Computed values

r²SCAN+rVV10 run on amorphous Si61B39 oxynitride with 32% N (remark: a learned potential made the glass) finished: harmonic lattice specific heat C_V at 100 K = 0.243 J/g·K, harmonic lattice specific heat C_V at 150 K = 0.398 J/g·K, harmonic lattice specific heat C_V at 200 K = 0.537 J/g·K, harmonic lattice specific heat C_V at 250 K = 0.659 J/g·K, harmonic lattice specific heat C_V at 300 K = 0.765 J/g·K, harmonic lattice specific heat C_V at 400 K = 0.931 J/g·K